compound, space group, functional, total energy with respect to the I41md structure [meV/atom]
NbP, "P6₃/mmc, No. 194", PET-OMat-S (machine-learned potential), 431.4